Within DFT (r2SCAN), K2AgIrCl6 in P-3m1 (+1% uniaxial strain along [1-100], other dimensions held) is found to have an energy difference ΔE with respect to the unstrained lattice of 0.241 meV/atom and a longitudinal stress in uniaxial tension (+) or compression (−) of 0.268 GPa.
Within AM05, CsRbV₂N₄ in F4̄3m (+2% uniaxial deformation along [110], cell otherwise fixed) is found to have an energy difference ΔE with respect to the unstrained lattice of 3.537 meV/atom and a longitudinal stress in uniaxial tension (+) or compression (−) of 3.303 GPa.
Within r2SCAN+rVV10, indium vanadate-III (applied [010]–[001] shear of +1.5%) is found to have an energy difference ΔE with respect to the unstrained lattice of 0.461 meV/atom and a shear stress τ of 0.737 GPa.
Within DFT (r2SCAN), GeSi₅ in Imm2 (uniaxial strain ∥ [001]: +2%) is found to have an energy difference ΔE with respect to the unstrained lattice of 3.359 meV/atom and a longitudinal stress in uniaxial tension (+) or compression (−) of 2.689 GPa.
silicon carbide (SiC) in P3m1 (ε_biax = +1.5% in the (112̄0) plane) was studied in DFT (r2SCAN), where its energy difference ΔE with respect to the unstrained lattice equals 8.248 meV/atom and its average in-plane normal stress (+ tensile, − compressive) equals 8.331 GPa.
YTlSSe in P-6m2 (-1.2% uniaxial strain along [0001]) was studied in DFT (r2SCAN), where its energy difference ΔE with respect to the unstrained lattice equals 0.840 meV/atom and its longitudinal stress in uniaxial tension (+) or compression (−) equals -0.810 GPa.
C40 chromium disilicide (uniaxial strain ∥ [112̄0]: +4.5%) was studied in DFT (LDA), where its energy difference ΔE with respect to the unstrained lattice equals 26.20 meV/atom and its longitudinal stress in uniaxial tension (+) or compression (−) equals 15.52 GPa.
Within WC, TlScF6 in R-3 (+1.2% uniaxial strain along [0001]) is found to have an energy difference ΔE with respect to the unstrained lattice of 0.284 meV/atom and a longitudinal stress in uniaxial tension (+) or compression (−) of 0.377 GPa.
MgZn2SeTe2 in P3m1 (+3.6% uniaxial strain along [0001], other dimensions held) was studied in DFT (LDA), where its energy difference ΔE with respect to the unstrained lattice equals 9.779 meV/atom and its longitudinal stress in uniaxial tension (+) or compression (−) equals 3.348 GPa.
BaBiO₂I in I4mm (applied [100]–[001] shear of +2.25%) was studied in DFT-PBEsol, where its energy difference ΔE with respect to the unstrained lattice equals 0.578 meV/atom and its shear stress τ equals 0.354 GPa.
Within hybrid DFT (HSE06), famatinite Cu₃SbS₄ (ε_biax = +2.4% in the (100) plane) is found to have an energy difference ΔE with respect to the unstrained lattice of 5.599 meV/atom and an average in-plane normal stress (+ tensile, − compressive) of 1.868 GPa.
Within PET-MAD-S 1.6 (machine-learned potential), FeRu₃Ga₁₂ in Amm2 (ε_biax = +2.4% in the (001) plane) is found to have an energy difference ΔE with respect to the unstrained lattice of 12.10 meV/atom and an average in-plane normal stress (+ tensile, − compressive) of 4.603 GPa.
CdHg₅S₂Se₄ in P1 (ε_biax = +1% in the (001) plane) was studied in r2SCAN+D3(BJ), where its energy difference ΔE with respect to the unstrained lattice equals 1.191 meV/atom and its average in-plane normal stress (+ tensile, − compressive) equals 0.700 GPa.
beta-HfMo2O8 in C2/c (+2% biaxial strain in the (001) plane) was studied in PET-MAD-S 1.6 (machine-learned potential), where its energy difference ΔE with respect to the unstrained lattice equals 5.933 meV/atom and its average in-plane normal stress (+ tensile, − compressive) equals 3.542 GPa.
BeCd₂ZnS₄ in R3m (uniaxial strain ∥ [112̄0]: +1.2%) was studied in PET-OMAD-S+D3(BJ) (machine-learned potential), where its energy difference ΔE with respect to the unstrained lattice equals 0.525 meV/atom and its longitudinal stress in uniaxial tension (+) or compression (−) equals 0.717 GPa.
TaNbCuAl₃ in R3m (uniaxial strain ∥ [11̄00]: -2%) was studied in PET-MAD-S 1.6 (machine-learned potential), where its energy difference ΔE with respect to the unstrained lattice equals 5.152 meV/atom and its longitudinal stress in uniaxial tension (+) or compression (−) equals -5.694 GPa.
Rb₂Li₂CaZnSe₄ in C222 (applied [010]–[001] shear of +2.25%) was studied in PET-OMat-S+D3(BJ) (machine-learned potential), where its energy difference ΔE with respect to the unstrained lattice equals 0.350 meV/atom and its shear stress τ equals 0.186 GPa.
PtPd2 in Cmcm (-1.5% uniaxial strain along [001]) was studied in EAM (force field), where its energy difference ΔE with respect to the unstrained lattice equals 1.202 meV/atom and its longitudinal stress in uniaxial tension (+) or compression (−) equals -1.724 GPa.
Within rigid-ion Morse (force field), BaSr2ZnSi2O8 in P-3m1 (-0.75% biaxial strain in the (11-20) plane) is found to have an energy difference ΔE with respect to the unstrained lattice of 0.946 meV/atom and an average in-plane normal stress (+ tensile, − compressive) of -1.534 GPa.
K₂CaH₃F in Immm ((001) in-plane biaxial strain of +1%, no out-of-plane cell relaxation) was studied in DFT-PBEsol, where its energy difference ΔE with respect to the unstrained lattice equals 0.658 meV/atom and its average in-plane normal stress (+ tensile, − compressive) equals 0.722 GPa.
Within r2SCAN+D3(BJ), SrBi₂O₄ in R3̄m (+4.5% uniaxial deformation along [112̄0], cell otherwise fixed) is found to have an energy difference ΔE with respect to the unstrained lattice of 13.74 meV/atom and a longitudinal stress in uniaxial tension (+) or compression (−) of 4.900 GPa.
Within PET-OMat-S (machine-learned potential), NaAgGa₂Te₄ in I4̄ (ε_biax = -1.5% in the (001) plane) is found to have an energy difference ΔE with respect to the unstrained lattice of 1.524 meV/atom and an average in-plane normal stress (+ tensile, − compressive) of -0.477 GPa.
ordered Mg₀.₂₅Cd₀.₇₅S in P3m1 (+3% uniaxial deformation along [0001], cell otherwise fixed) was studied in DFT (r2SCAN), where its energy difference ΔE with respect to the unstrained lattice equals 6.429 meV/atom and its longitudinal stress in uniaxial tension (+) or compression (−) equals 2.752 GPa.
Within PET-OMAD-S (machine-learned potential), CsRbLiRhBr₆ in P3m1 ((112̄0) in-plane biaxial strain of +3%, no out-of-plane cell relaxation) is found to have an energy difference ΔE with respect to the unstrained lattice of 3.806 meV/atom and an average in-plane normal stress (+ tensile, − compressive) of 0.614 GPa.
Within DFT (r2SCAN), Al₂GaB₂P₅ in Cm (uniaxial strain ∥ [010]: +4.5%) is found to have an energy difference ΔE with respect to the unstrained lattice of 17.56 meV/atom and a longitudinal stress in uniaxial tension (+) or compression (−) of 7.240 GPa.
Within PET-MAD-S 1.6 (machine-learned potential), GeSi6C in P3m1 (+1% biaxial strain in the (0001) plane) is found to have an energy difference ΔE with respect to the unstrained lattice of 2.336 meV/atom and an average in-plane normal stress (+ tensile, − compressive) of 2.062 GPa.
Hf2SnS2Se4 in P3m1 (-2% uniaxial strain along [11-20]) was studied in rVV10, where its energy difference ΔE with respect to the unstrained lattice equals 3.470 meV/atom and its longitudinal stress in uniaxial tension (+) or compression (−) equals -2.245 GPa.
Within DFT-PBEsol, ordered PtI₀.₅Br₁.₅ in P1 (ε_biax = -3% in the (001) plane) is found to have an energy difference ΔE with respect to the unstrained lattice of 3.372 meV/atom and an average in-plane normal stress (+ tensile, − compressive) of -0.648 GPa.
KAlSeTe in I2₁2₁2₁ (uniaxial strain ∥ [010]: +1.2%) was studied in DFT-PBEsol, where its energy difference ΔE with respect to the unstrained lattice equals 0.525 meV/atom and its longitudinal stress in uniaxial tension (+) or compression (−) equals 0.442 GPa.
Within DFT (r2SCAN), ordered AlAs₀.₅Sb₀.₅ in P4̄m2 (ε_biax = +2.4% in the (001) plane) is found to have an energy difference ΔE with respect to the unstrained lattice of 9.097 meV/atom and an average in-plane normal stress (+ tensile, − compressive) of 2.271 GPa.
Within r2SCAN+D3(BJ), InGaBi₂S₂ in Cm (applied [001]–[010] shear of +2.25%) is found to have an energy difference ΔE with respect to the unstrained lattice of 0.847 meV/atom and a shear stress τ of 0.422 GPa.
Zn2GeTe4 in I-42m (+1.5% uniaxial strain along [100]) was studied in DFT (r2SCAN), where its energy difference ΔE with respect to the unstrained lattice equals 0.733 meV/atom and its longitudinal stress in uniaxial tension (+) or compression (−) equals 0.509 GPa.